Calculated properties

orthorhombic CHf3N2Nb [Imm2], +1% [001] uniaxial strain
functional: r²SCAN
lattice parameter a: 4.428 Å
cell parameter along the b axis: 4.540 Å
lattice parameter c: 9.195 Å
density: 12.01 g/cm^3
mean distance to the closest neighbouring atom: 2.206 Å
shortest C–neighbor distance in the first coordination shell: 2.220 Å

In4Se3 [Pnnm], +3.6% shear strain between [010] and [001]
functional: PET-MAD-S 1.6 (machine-learned potential)
strain-induced change in total energy: 2.676 meV/atom
shearing stress (τ): 0.837 GPa